DFT results

RbCuFeF7 (Pc) by r²SCAN+U → net spin moment 0.00 μB/atom
Na4PtO4 (C2/m) by r2SCAN → net spin moment 0.00 μB/atom